When tetragonal ordered KTa0.5Nb0.5O3 [P4mm, tetragonal] is calculated with LDA, the theoretical energy band gap is 1.45 eV. Experiment gives KTa0.5Nb0.5O3 (alloy) a band gap of 3.6 eV.